Calculated properties

Crystal & Space group & Functional & Remark & Enthalpy of formation [eV atom⁻¹] & lab value \\
\hline
tetragonal Sr-Ni-In compound SrNi2In2 & I4/mmm & BLYP & - & -0.1 & - \\
triclinic Ru3As7P5 & P1 & HSE06 & - & -0.4 & - \\
rhombohedral Mg-Ti-Rh compound Mg3TiRh4 & R-3m & SCAN & doubtful: it includes the strain energy of another functional's geometry & -0.8 & - \\
AlB2-type CaSi2 & - & AM05 & doubtful: it includes the strain energy of another functional's geometry & -0.4 & CaSi2 (C12, R-3m): formation enthalpy = -151 kJ/mol (298 K) \\
tetragonal YAu3P (yttrium gold phosphide) & P4mm & mBEEF & doubtful: it relaxed to a cell whose proportions differ from the given one's by over 8% & -0.6 & - \\
orthorhombic Ba3SnS4 (barium tin sulfide) & Pmm2 & PBEsol & - & -1.7 & - \\
IrSi2 & Pnnm & vdW-DF-cx & doubtful: it includes the strain energy of another functional's geometry & -0.4 & - \\
Ti3ZnC2 & P63/mmc & MS-B86bl & - & -0.7 & - \\
monoclinic NaLaTi2O6 (sodium lanthanum titanium oxide) & C2/m & LDA & - & -3.2 & - \\
monoclinic CaPbTeBr2 & P2/m & r2SCAN & doubtful: it includes the strain energy of another functional's geometry & -1.6 & - \\
orthorhombic ZnGaPO & Pca21 & HSE06 & - & -0.9 & - \\
tetragonal ordered K0.5Na0.5LiS & P4mm & r2SCAN & - & -1.4 & - \\
tetragonal Ni-Au-Cu compound NiAu4Cu2 & I4/mmm & r2SCAN & - & 0.0 & - \\
tetragonal Sc-Ag-Zn compound Sc4AgZn & P4/mmm & LDA & doubtful: it includes the strain energy of another functional's geometry & -0.2 & - \\
hexagonal SnPtS2Se2 & P-6m2 & rVV10 & - & -0.1 & - \\
CsBiS2 & R-3m & PBEsol & - & -0.8 & - \\
orthorhombic Sr3CaS3O & Amm2 & HSE06 & doubtful: it includes the strain energy of another functional's geometry & -2.3 & - \\
Mo3Mn3Ir3Si2Ge & Imm2 & AM05 & doubtful: it includes the strain energy of another functional's geometry & -0.3 & - \\
Zr2Au3 & P4/nmm & MS-PBEl & doubtful: it includes the strain energy of another functional's geometry & -0.7 & - \\
tetragonal Pt-Cu compound Pt5Cu4 & I4/mmm & MACE-MPA-0 (machine-learned potential) & - & -0.1 & - \\
orthorhombic ordered Ga0.5Al0.5P0.25Sb0.75 & Amm2 & LDA & - & -0.2 & - \\
tetragonal ordered Si0.5Ge0.5S2 & I41/a & HSE06+D3(BJ) & - & -0.7 & - \\
trigonal SnPbSi2Se6 & P312 & r²SCAN+rVV10 & - & -0.5 & - \\
tetragonal Ni-Au-Zn compound NiAu2Zn & P4/mmm & vdW-DF-C09 & - & -0.1 & - \\